{"compound": "LaGaSe2", "space_group": "Cm, #8", "method": "r2SCAN+rVV10", "La rms displacement from equilibrium along a, ⟨u_a²⟩^(1/2), at 298 K [Å]": 0.078, "u_rms(La) along b at 298 K [Å]": 0.079, "La c-axis RMS displacement at 298 K [Å]": 0.086, "Ga rms displacement from equilibrium along a, ⟨u_a²⟩^(1/2), at 298 K [Å]": 0.140, "u_rms(Ga) along b at 298 K [Å]": 0.106, "Ga c-axis RMS displacement at 298 K [Å]": 0.093}
{"compound": "aravaipaite (Pb3AlF9·H2O)", "space_group": "P-1, #2", "method": "r2SCAN", "F rms displacement from equilibrium along a, ⟨u_a²⟩^(1/2), at 298 K [Å]": 0.144, "u_rms(F) along b at 298 K [Å]": 0.153, "F c-axis RMS displacement at 298 K [Å]": 0.143}
{"compound": "Ba3TiS5", "space_group": "I4/mcm", "method": "r2SCAN+rVV10", "Ba c-axis RMS displacement at 298 K [Å]": 0.117, "298 K rms displacement ⟨u_⊥c²⟩^(1/2) of barium atoms [Å]": 0.105, "Ti c-axis RMS displacement at 298 K [Å]": 0.077, "298 K rms displacement ⟨u_⊥c²⟩^(1/2) of titanium atoms [Å]": 0.092, "S c-axis RMS displacement at 298 K [Å]": 0.123, "298 K rms displacement ⟨u_⊥c²⟩^(1/2) of sulfur atoms [Å]": 0.121}
{"compound": "RhSi2O(PO4)3", "space_group": "P321, #150", "method": "r2SCAN", "O c-axis RMS displacement at 298 K [Å]": 0.108, "298 K rms displacement ⟨u_⊥c²⟩^(1/2) of oxygen atoms [Å]": 0.108}